Ni8Al (I4/mmm), (001) surface, 5.2 Å film / DFT (LDA) / net magnetic moment μ 0.40 μB per atom
(110) tetragonal VGeO4 surface (I4_1md, no. 109), 6.6 Å thick / hybrid DFT (HSE06) / electron affinity χ 5.17 eV
cubic SnP2 (Pa-3, no. 205) / DFT (r2SCAN) (remark: doubtful) / formation energy per atom -0.04 eV/atom
tetragonal ordered Cu4Si0.5Ge0.5 (P4/m, no. 83) / optB86b-vdW / formation energy per atom -0.02 eV/atom
cubic KBaTa2O6 (Fm-3m, no. 225), neutral N at an interstitial site, 30-atom supercell / DFT (r2SCAN) / average DOS within approximately ±0.4 eV of the Fermi level 0.153 states/eV per atom
(110) tetragonal HfTiMoCu surface (P4mm, no. 99), 9.1 Å thick / r2SCAN+SOC / work function φ 4.39 eV
tetragonal DyVO4 (I4_1/a, no. 88) / sX-LDA (remark: doubtful) / largest local spin magnetic moment μ_spin 5.872 Bohr magnetons [lab value: DyVO4 (phase not stated): ordered moment = 9.1 μB (for Dy, 1.5 K, Mössbauer spectroscopy)]
orthorhombic Nb4Cr4CN3 (Amm2, no. 38), neutral Cr on the Nb site (next to 5 N), 24-atom supercell / DFT (r2SCAN) (remark: doubtful) / spin polarization near EF 1.42 % / net spin magnetisation per cell 2.478 Bohr magnetons / largest local spin magnetic moment μ_spin 2.400 Bohr magnetons
monoclinic Bi3AsTe3 (P2_1/m, no. 11) / DFT-PBEsol / minimum interatomic distance 2.894 Å
24R-SiC, W atom occupying a Si lattice site (site 4 of 8), 12.5% W doping / DFT (r2SCAN) / cell length a 3.087 Å / lattice parameter c 62.09 Å / avg. dopant–NN distance (4 neighbors) 2.047 Å / ΔV_atom/V_atom 3.282 %
triclinic Ir4P5N3 (P1, no. 1) / hybrid DFT (HSE06) / formation energy per atom -0.33 eV/atom
TiIn, (001) slab, ~10 Å slab cut parallel to {10-10} of the hexagonal parent structure, with Cd occupying the outermost In sites / SOGGA / work function φ 4.23 eV
(11-20) trigonal SrMgAu2Zn2 surface (P-3m1, no. 164), 9.0 Å thick / DFT (r2SCAN) / surface energy 0.95 J m-2
(001) orthorhombic TaW5Mo6 surface (Immm, no. 71), 13.4 Å thick / DFT-PBEsol / average DOS within approximately ±0.2 eV of the Fermi level 0.639 states/eV per atom
cubic RuAl12 (Im-3, no. 204) / PET-OMat-S (machine-learned potential) / Voigt–Reuss–Hill shear modulus 49.60 GPa / Young's modulus (Voigt–Reuss–Hill average) 125.6 GPa / single-crystal elastic constant C11 141.0 GPa / single-crystal elastic constant C12 63.88 GPa / single-crystal elastic constant C44 58.71 GPa / Poisson's ratio (Voigt–Reuss–Hill average) 0.266
hexagonal Zr4RuAlC2 (P-6m2, no. 187) / PET-OMat-S (machine-learned potential) / B0 135 GPa
Ni2CuIn (I-4m2) / hybrid DFT (HSE06) / average DOS within approximately ±0.4 eV of the Fermi level 0.383 states/eV per atom
(001) LiVSi2O6 clinopyroxene surface (C2/c, no. 15), 9.9 Å thick / hybrid DFT (HSE06) / valence band maximum below the vacuum level 6.79 eV
trigonal Hf6IrSb2 (P31m, no. 157), In atom occupying a Sb lattice site, on 1 of 6 sublattice sites / DFT (r2SCAN) / cell length a 7.832 Å / lattice parameter c 3.572 Å / avg. dopant–NN distance (9 neighbors) 3.008 Å / ΔV_atom/V_atom 0.050 %
TaW2SnS8, Se atom occupying a S lattice site (next to 3 W) in a sheet, on 1 of 32 sublattice sites / SevenNet-0 (machine-learned potential) / ΔE_sub 0.29 eV
Rb2MgMnF6 (Fm-3m) / PBEsol+U / calculated largest spacing between adjacent energy levels near the Fermi level 4.599 eV / calculated highest occupied to lowest unoccupied eigenvalue gap 4.599 eV
rhombohedral MgV2O4 (R3m, no. 160), Au atom occupying a Mg lattice site (4-fold site), on 1 of 4 sublattice sites / DFT-PBEsol / ΔE_sub 5.65 eV
LaPt4Zn (F-43m), Ni substituting for Pt, 1 in 16 / DFT (r2SCAN) / average DOS within approximately ±0.4 eV of the Fermi level 0.423 states/eV per atom
Sc6MnAs2, (10-10) slab, approximately 12 Å thick, indexed in the ordered unit cell, with Hf on the outermost Sc sites / hybrid DFT (HSE06) / average DOS within approximately ±0.2 eV of the Fermi level 0.348 states/eV per atom / spin polarization near EF 2.00 % / largest local spin magnetic moment μ_spin 3.321 Bohr magnetons